DFT results

r2SCAN predicts that HfTi2Au9 (P-3m1) has a V/N of 18 Å³/atom. PET-OMat-S (machine-learned potential) predicts that RbNaMg2Bi2 (P4mm) has a V/N of 36 Å³/atom.